Computed values

Compound & Symmetry & Case & measured & Functional & Remark & Result \\
\hline
Cs2KIrF6 & Fm-3m & (110) surface, 6.4 Å film & - & DFT (r2SCAN) & - & electron affinity (EA) 1.2 eV \\
ordered CoAl₁.₅Ga₀.₅ & Pn3̄m, no. 224 & - & - & SCAN & doubtful: it includes the strain energy of another functional's geometry & formation energy from the elements -0.3 eV atom⁻¹ \\
AgBi2O3F & P21/m & Mg substituting for Ag, 1 in 4 & - & r²SCAN+rVV10 & - & calculated largest spacing between adjacent energy levels near the Fermi level 1.624 eV; calculated ε(lowest unoccupied) − ε(highest occupied) 0.000 eV \\
ordered PbSe₀.₂₅Te₀.₇₅ & Cmmm, no. 65 & neutral Pb vacancy (next to 2 Se and 4 Te), 32-atom cell, from the pure elements & - & DFT (r2SCAN) & - & energy of formation 2.4 eV \\
Ti3WRu2 & - & (110) film, about 9 Å thick, with Co for the outermost Ru & - & vdW-DF-cx & - & electron work function 3.9 eV \\
Ca4Mg5Sc & P4/mmm & (110) surface, 5.4 Å film & - & DFT (r2SCAN) & - & electron work function 3.1 eV \\
Sr₂TeBr₂ & R3̄m, no. 166 & ultrathin sheet, 1 layer & - & SevenNet-l3i5+D3(BJ) (machine-learned potential) & - & formation energy from the elements -2.1 eV atom⁻¹ \\
ZnSnAsSb & Cc, no. 9 & (010) face, 12.9 Å film & - & hybrid DFT (HSE06) & - & electron affinity (EA) 4.3 eV \\
SrCaZnP₂ & Cmc2₁, no. 36 & - & - & SCAN+rVV10 & - & electron effective mass 0.34 mₑ \\
orthorhombic platinum silicide & - & substitutional Mg on the Si site, 1 in 16 & - & hybrid DFT (HSE06) & doubtful: it includes the strain energy of another functional's geometry & energy of substitution -0.8 eV \\
SrHfPd₂ & P4/mmm, no. 123 & (110) face, 4.8 Å film & - & TM & - & electron work function 2.9 eV \\
Fr₂ThI₆ & P3̄m1, no. 164 & (101̄0) face, 14.5 Å film & - & DFT (r2SCAN) & - & surface energy γ 0.1 J/m2 \\
MgScGa & P63/mmc & (10-10) surface, 8.2 Å film & - & r²SCAN+SOC & - & density of states within about 0.2 eV of the Fermi energy 0.973 states/eV per atom \\
chalcopyrite AgInS2 & I-42d & Si substituting for In, 1 in 8 & undoped AgInS2 (chalcopyrite, I-42d): band gap = 1.9 eV (298 K, low-temperature form) & DFT-PBEsol & - & calculated largest spacing between adjacent energy levels near the Fermi level 0.419 eV; calculated ε(lowest unoccupied) − ε(highest occupied) 0.000 eV \\
Pd₂In₃ & P3̄m1, no. 164 & substitutional Be on the Pd site, 1 in 18 & - & DFT (r2SCAN) & - & a 4.574 Å; unit-cell parameter c 5.498 Å; average distance from the impurity site to the 11 nearest atoms 2.845 Å; change in cell volume per atom -0.251 % \\
MgCdSSe & Pmn2₁, no. 31 & (100) face, 10.4 Å film & - & hybrid DFT (HSE06) & - & electron affinity (EA) 3.5 eV \\
Ca3TaNb3N8 & R-3m & P substituting for N (3-fold site), 6.25% P & - & DFT-PBEsol & - & density of states within about 0.4 eV of the Fermi energy 0.258 states/eV per atom \\
Fe2Co5Ni5 & C2/m & neutral Fe-on-Ni antisite (next to 5 Co, 3 Fe and 4 Ni), 36-atom cell, from the pure elements & - & DFT (r2SCAN) & - & energy of formation 0.1 eV \\
Ta₃In & P4/mmm, no. 123 & (110) face, 9.6 Å film & - & DFT (LDA) & - & electron work function 5.0 eV \\
MgSb₂F₈ & C2/m, no. 12 & ultrathin sheet, 1 layer & - & PBEsol+D3(BJ) & doubtful & electron effective mass 1.84 mₑ \\
Sn₂GeS₂Se₄ & C2/m, no. 12 & - & - & PET-OMat-S+D3(BJ) (machine-learned potential) & - & atomic volume 23 Å3/atom \\
Ga₄PAs₂Sb & Pm, no. 6 & neutral Sb vacancy, 32-atom cell, from the pure elements & - & hybrid DFT (HSE06) & doubtful: it includes the strain energy of another functional's geometry & energy of formation 2.6 eV \\
dicopper tin trisulfide (Cu₂SnS₃) & Fdd2, no. 43 & (010) face, 17.1 Å film & - & hybrid DFT (HSE06) & - & calculated band gap 0.8 eV \\
PdNi₄Cu₃ & P2/c, no. 13 & substitutional Ag on the Pd site, 1 in 4 & - & r²SCAN+rVV10 & - & density of states within about 0.4 eV of the Fermi energy 0.879 states/eV per atom; net spin magnetisation per cell 10.58 μB; largest on-site spin moment 0.727 μB \\